* the gas-phase dissociation Fe(PF3)3 → Fe(PF3)2 + PF3: B2GP-PLYP-D3(BJ)//ωB97X-D3(BJ) (remark: not checked against measurements; spin-contaminated) bond dissociation energy at 0 K 1.74 eV
* C$_{2}$HF$_{5}$ → CF$_{3}$ + CHF$_{2}$ (gas phase), parent molecule: pentafluoroethane: B2GP-PLYP-D3(BJ)//ωB97X-D3(BJ) (remark: not checked against measurements) bond dissociation energy at 0 K 3.94 eV
* VCl$_{3}$(SH) → VCl$_{3}$ + SH (gas phase): CCSD(T)//ωB97X-D3(BJ) (remark: not checked against measurements; some of this molecule's thresholds have a large triples correction) bond dissociation energy at 0 K 2.47 eV
* gas-phase dissociation AlH2Ph → AlH2 + Ph: B2GP-PLYP-D3(BJ)//ωB97X-D3(BJ) (remark: not checked against measurements) bond dissociation energy at 0 K 4.01 eV
* the gas-phase dissociation W(C6H6)(CO)3 → W(C6H6)(CO)2 + CO: B2GP-PLYP-D3(BJ)//ωB97X-D3(BJ) (remark: not checked against measurements) bond dissociation energy at 0 K 2.72 eV
* gas-phase dissociation AlMe2(NH2) → AlMe(NH2) + CH3: PBE0-D3(BJ)//ωB97X-D3(BJ) (remark: not checked against measurements) bond dissociation energy at 0 K 3.43 eV
* the gas-phase dissociation Ni(CO)(CNMe) → Ni(CNMe) + CO, CNMe: methyl isocyanide: CCSD(T)//ωB97X-D3(BJ) (remark: not checked against measurements; some of this molecule's thresholds have a large triples correction) bond dissociation energy at 0 K 2.16 eV
* gas-phase dissociation GaMe(nPr) → Ga(nPr) + CH3: ωB97M-V//ωB97X-D3(BJ) (remark: not checked against measurements) bond dissociation energy at 0 K 1.43 eV
* dissociation of gaseous FeBr into Fe and Br atoms: PBE0-D3(BJ)//ωB97X-D3(BJ) (remark: not checked against measurements; includes a large, rough spin-orbit shift; a ground state's spin is unsure) bond dissociation energy at 0 K 3.11 eV
* gas-phase dissociation Zn(OH)(Me-amd) → Zn(OH) + Me-amd, Me-amd: N,N'-dimethylacetamidinato: ωB97M-V//ωB97X-D3(BJ) (remark: not checked against measurements) bond dissociation energy at 0 K 3.64 eV
* the gas-phase dissociation GeCl3(dmae) → GeCl3 + dmae, dmae: 2-dimethylaminoethoxo: PBE0-D3(BJ)//ωB97X-D3(BJ) (remark: not checked against measurements) bond dissociation energy at 0 K 3.49 eV
* Ni(C$_{2}$H$_{4}$)(CO) → Ni(C$_{2}$H$_{4}$) + CO (gas phase): B2GP-PLYP-D3(BJ)//ωB97X-D3(BJ) (remark: not checked against measurements) bond dissociation energy at 0 K 2.63 eV
* removal of one bromine atom from an isolated NClBr molecule to leave NCl: B2GP-PLYP-D3(BJ)//ωB97X-D3(BJ) (remark: not checked against measurements) bond dissociation energy at 0 K 1.36 eV
* removal of one bromine atom from an isolated CHFBr molecule to leave CHF: ωB97M-V//ωB97X-D3(BJ) (remark: not checked against measurements) bond dissociation energy at 0 K 2.65 eV
* gas-phase dissociation n-C3F7 → C2F4 + CF3, parent molecule: heptafluoropropyl radical: PBE0-D3(BJ)//ωB97X-D3(BJ) (remark: not checked against measurements) bond dissociation energy at 0 K 1.72 eV
* gas-phase dissociation ZrF4(py) → ZrF4 + pyridine, py: pyridine: B2GP-PLYP-D3(BJ)//ωB97X-D3(BJ) (remark: not checked against measurements) bond dissociation energy at 0 K 1.14 eV
* gas-phase dissociation Si(allyl)Me3 → Si(allyl)Me2 + CH3: B2GP-PLYP-D3(BJ)//ωB97X-D3(BJ) (remark: not checked against measurements) bond dissociation energy at 0 K 3.83 eV
* removal of one hydrogen atom from an isolated SnH$_{2}$(CO) molecule to leave SnH(CO): ωB97M-V//ωB97X-D3(BJ) (remark: not checked against measurements) bond dissociation energy at 0 K 2.58 eV
* the gas-phase dissociation SiMe2(NMe2) → SiMe(NMe2) + CH3: PBE0-D3(BJ)//ωB97X-D3(BJ) (remark: not checked against measurements) bond dissociation energy at 0 K 2.16 eV
* gas-phase dissociation SnMe2(OH) → SnMe(OH) + CH3: ωB97M-V//ωB97X-D3(BJ) (remark: not checked against measurements) bond dissociation energy at 0 K 1.27 eV
* removal of one oxygen atom from an isolated Si(O)HBr molecule to leave SiHBr: CCSD(T)//ωB97X-D3(BJ) (remark: not checked against measurements) bond dissociation energy at 0 K 5.98 eV
* removal of one chlorine atom from an isolated SF$_{4}$Cl molecule to leave SF$_{4}$: B2GP-PLYP-D3(BJ)//ωB97X-D3(BJ) (remark: not checked against measurements) bond dissociation energy at 0 K 0.15 eV
* the gas-phase dissociation SiFClI2 → SiClI2 + F: ωB97M-V//ωB97X-D3(BJ) (remark: not checked against measurements) bond dissociation energy at 0 K 6.33 eV
* the gas-phase dissociation ICl3 → ICl2 + Cl: CCSD(T)//ωB97X-D3(BJ) (remark: not checked against measurements) bond dissociation energy at 0 K 1.61 eV
* the gas-phase dissociation SeF3 → SeF2 + F: PBE0-D3(BJ)//ωB97X-D3(BJ) (remark: not checked against measurements) bond dissociation energy at 0 K 2.75 eV
* gas-phase dissociation FeCpH(CO) → FeH(CO) + Cp: r2SCAN-D4//ωB97X-D3(BJ) (remark: not checked against measurements) bond dissociation energy at 0 K 3.30 eV
* removal of one iodine atom from an isolated CrI$_{3}$ molecule to leave CrI$_{2}$: PBE0-D3(BJ)//ωB97X-D3(BJ) (remark: not checked against measurements; includes a large, rough spin-orbit shift) bond dissociation energy at 0 K 1.62 eV
* the gas-phase dissociation RuBr2 → RuBr + Br: CCSD(T)//ωB97X-D3(BJ) (remark: not checked against measurements; includes a large, rough spin-orbit shift) bond dissociation energy at 0 K 3.40 eV
* the gas-phase dissociation AlHMeCl → AlHCl + CH3: ωB97M-V//ωB97X-D3(BJ) (remark: not checked against measurements) bond dissociation energy at 0 K 3.61 eV
* the gas-phase dissociation CF3OCF=CF2 → CF3O + C2F3, parent molecule: perfluoro(methyl vinyl ether): B2GP-PLYP-D3(BJ)//ωB97X-D3(BJ) (remark: not checked against measurements) bond dissociation energy at 0 K 4.74 eV
* the gas-phase dissociation GaFBr2 → GaBr2 + F: CCSD(T)//ωB97X-D3(BJ) (remark: not checked against measurements) bond dissociation energy at 0 K 5.22 eV
* the gas-phase dissociation SnH2(OH2) → SnH2 + H2O: r2SCAN-D4//ωB97X-D3(BJ) (remark: not checked against measurements) bond dissociation energy at 0 K 0.55 eV